First-principles data

An In atom (with a share of the trapped electrons; neighbours O at 2.08, 2.18 and 2.32 Å; H at 2.19 Å; nearest metal In at 2.90 Å; 1.64 Å from the defect) at an O vacancy holding one H (charge -1; as H on metal; the missing O was bonded to 4 In; nearest metals In at 1.6 Å, In at 2.0 Å, In at 2.3 Å, In at 2.7 Å and In at 3.8 Å) in amorphous InGaZnO_x (In/Ga/Zn molar ratio 4/1/1) was studied in r2SCAN (remark: not checked against measurements; a learned potential made the glass; it may ionize in a larger cell; metals trap two of the electrons, and in HSE06 such forms are almost never as stable as charge +1; without the cell's charged background, about 0.2 eV higher per unit of positive charge; with the core hole its sign may differ), where its In 1s binding energy shift in the initial-state approximation, relative to the In mean in the pristine film equals 0.42 eV and its change in the atom's initial-state In 1s binding energy on introducing the defect equals 0.56 eV.